optB88-vdW//rev-vdW-DF2 gives cubic zinc nitride (remark: not checked against measurements) a harmonic formation enthalpy at 298 K relative to solid Zn and gaseous N2 at 1 bar of 0.001 eV per atom.